Computed values

[r2SCAN] GaAs [F4̄3m, No. 216], ordered alloy with B on 1 of 8 Ga sites, Ga₇BAs₈ (F4̄3m), uncharged cell, stretched in the [111] direction with all other strains free to relax (remark: the structure may change to another form before the highest stress): lateral strain in the [11̄0] direction at 22.5% elongation = -1.5 %
[r2SCAN] cubic SrF₂ [Fm3̄m, No. 225], fluorite structure, uniaxial tension along [100], all other stress components relaxed (remark: past the first instability in r2SCAN): lateral strain in the [010] direction at 47.5% elongation = -1.7 %, lateral strain in the [010] direction at 50% elongation = -1.1 %, lateral strain in the [010] direction at 52.5% elongation = -0.5 %, lateral strain in the [010] direction at 55% elongation = 0.2 %, lateral strain in the [010] direction at 57.5% elongation = 0.9 %, lateral strain in the [010] direction at 60% elongation = 1.7 %
[r2SCAN] cubic ScN [Fm3̄m, No. 225], under uniaxial tension along [110], all other stress components relaxed (remark: past the first instability in r2SCAN): lateral strain in the [001] direction at 7.5% elongation = -1.9 %, lateral strain in the [001] direction at 10% elongation = -2.5 %, lateral strain in the [001] direction at 12.5% elongation = -3.1 %, lateral strain in the [001] direction at 15% elongation = -3.7 %, lateral strain in the [001] direction at 17.5% elongation = -4.2 %, lateral strain in the [001] direction at 20% elongation = -4.7 %
[r2SCAN] Mo [Im3̄m, No. 229], ordered alloy with Cr on 1 of 16 Mo sites, neutral Mo₁₅Cr supercell, space group Pm-3m, uniaxial tension along [100], transverse stresses relaxed (remark: run without spin, though a magnetic state lies lower at the highest stress): lateral strain in the [010] direction at 1% elongation = -0.2 %, lateral strain in the [010] direction at 2.5% elongation = -0.6 %, lateral strain in the [010] direction at 5% elongation = -1.2 %, lateral strain in the [010] direction at 7.5% elongation = -1.8 %, lateral strain in the [010] direction at 10% elongation = -2.4 %, lateral strain in the [010] direction at 11.2% elongation = -2.9 %